Calculated properties

Within AK13, SnGeS2Se2 (Cm) (-1% (100) biaxial strain) is found to have a hole effective mass (harmonic mean over directions) of 0.964 m_0.
K2AcBiSe4 (P2/m) was studied in LAK, where its hole effective mass (harmonic mean over directions) equals 1.023 m_0.
C34H44 (P-1) was studied in HISS (remark: doubtful), where its hole effective mass (harmonic mean over directions) equals 7.132 m_0.
Within GGA-PBEsol, KInS2 (C2) is found to have a hole effective mass (harmonic mean over directions) of 0.789 m_0.
Within r²SCAN, CsKGe2P2 (P3m1) is found to have a hole effective mass (harmonic mean over directions) of 0.390 m_0 and a 50th-percentile optical transition energy of 4.018 eV.
Cs2SrTe2 (Ibam) was studied in r²SCAN, where its hole effective mass (harmonic mean over directions) equals 1.124 m_0.
C26H10F2N4S2 (P-1) was studied in r²SCAN+D3(BJ) (remark: doubtful: the cell isn't fully relaxed), where its hole effective mass (harmonic mean over directions) equals 2.025 m_0.
HfGeO4 (Pc) (lattice fixed to that of HfZrO4) was studied in GGA-PBEsol, where its hole effective mass (harmonic mean over directions) equals 1.340 m_0.
Pb3Zn2S5 (I-4m2) was studied in GGA-PBEsol, where its hole effective mass (harmonic mean over directions) equals 0.604 m_0 and its 50th-percentile optical transition energy equals 4.067 eV.
SrCdSCl2 (P2/m) was studied in TASK (remark: doubtful), where its hole effective mass (harmonic mean over directions) equals 0.868 m_0.
PbZrO3 (R-3) (+1.5% axial strain along [0001] at fixed cross-section) was studied in GGA-PBEsol (remark: doubtful: it relaxed to a cell whose proportions differ from the given one's by over 8%), where its hole effective mass (harmonic mean over directions) equals 0.978 m_0, its total energy per atom referenced to zero strain equals -0.056 meV per atom and its uniaxial stress (+ tensile, − compressive) equals 0.252 GPa.
C28H12F4N4O2S2 (P-1) (under 3 GPa) was studied in PBEsol+D3 (remark: doubtful: the gap is so narrow that the bands may be inverted), where its hole effective mass (harmonic mean over directions) equals 1.138 m_0.